Simulation summary

When the dissociation of adsorbed BH₂ into adsorbed BH and H on Mo(111) is calculated with RPBE//rev-vdW-DF2, the activation barrier from the adsorbed reactant is 0.47 eV.
We ran LAK on r2SCAN geometries on an O atom (bonded to 1 Ga and 2 Zn; 3.18 Å from the defect) at interstitial H (charge -1; as a hydroxyl; nearest metals Zn at 2.4 Å, Ga at 2.4 Å, Zn at 2.6 Å, Ga at 2.9 Å and Zn at 3.2 Å) in amorphous In-Ga-Zn oxide (In:Ga:Zn = 1:3:6) (remark: such values missed their lab check; a learned potential made the glass; it may ionize in a larger cell; metals trap two of the electrons, and in HSE06 such forms are almost never as stable as charge +1) and found that its quadrupole coupling C_Q of ¹⁷O is 4.83 MHz.
We ran PBE0-D3(BJ)/SMD//B3LYP-D4 on the Si-N cleavage reaction in the SiN_x wet etch by aqueous HCl (model cluster SiF₃-NHSiH₃) (3 additional explicit water molecules, 1 M preassociated etchant, associative pathway) (remark: this method missed its lab check; ωB97M-V's Si-N barriers are far below those from measured etch rates) and found that its Gibbs energy barrier at 25 °C (largest rise from the reactants or any minimum reached first, even off the path) is 63.8 kJ/mol and its log10 of the Eyring rate per bond in s⁻¹ (25 °C, 1 mol/L of preassociated etchant) is 1.6.
We ran PBEsol ΔSCF on HSE06 geometries on an O atom (bonded to 2 Si at 1.61 to 1.62 Å with an angle of 142°; 5.9 Å into the amorphous SiO2 from the interface) in a stack of (100)-oriented orthorhombic HfO₂ on amorphous SiO₂ (remark: atoms' shifts narrowly missed their lab check; one small model of the interface; includes this model's interface dipole) and found that its core-level O 1s binding-energy shift (relative to the mean line inside the orthorhombic HfO2) is 1.95 eV, its initial-state part of the O 1s shift (relative to the mean line inside the orthorhombic HfO2) is 0.19 eV and its final-state (screening) part of the O 1s shift (relative to the mean line inside the orthorhombic HfO2) is 1.76 eV.
When a Zn atom (bonded to 5 O; 3.11 Å from the defect) at an O vacancy (charge 0; the missing O was bonded to 3 In and 1 Zn; nearest metals In at 1.7 Å, In at 2.1 Å, Zn at 2.4 Å, In at 2.7 Å and Zn at 3.1 Å) in amorphous multicomponent oxide with In, Ga and Zn cations in a mole ratio of 4:2:3 is calculated with DFT (r2SCAN) (remark: such values missed their lab check; a learned potential made the glass; it may ionize in a larger cell), the quadrupole coupling C_Q of ⁶⁷Zn is -13.0 MHz and the field-gradient asymmetry η is 0.87.
When a free pair of neutral molybdenum and palladium atoms (lowest electronic state found, positive when Pd carries the partial positive charge) is calculated with scalar-relativistic r2SCAN, the dipole moment (1.3 Å apart) is -0.40 D, the dipole moment (1.4 Å apart) is -0.53 D, the dipole moment (1.5 Å apart) is -0.64 D, the dipole moment (1.6 Å apart) is -1.42 D, the dipole moment (1.8 Å apart) is -1.08 D and the dipole moment (2 Å apart) is -0.90 D.
We ran CCSD(T)//ωB97X-D3(BJ) on gaseous GeHMe2 (name: hydridodimethylgermanium) (remark: not checked against measurements) and found that its vertical ionization energy is 7.70 eV, its adiabatic ionization energy is 6.78 eV, its vertical electron affinity is 0.62 eV, its adiabatic electron affinity is 1.29 eV and its anion vertical detachment energy is 1.83 eV.
We ran r2SCAN on HSE06 geometries on Mg on Al's site in alpha-Al2O3 (R-3c) (charge +1, spin 1, about C1 symmetry, nucleus: Al with 6 O at 1.82 to 1.98 Å, 1.87 Å from the atom with the most spin) (remark: the isotropic part lacks core polarization) and found that its isotropic ²⁷Al hyperfine coupling a is -10.1 MHz and its axial ²⁷Al hyperfine coupling b (A∥ = a + 2b) is 0.32 MHz.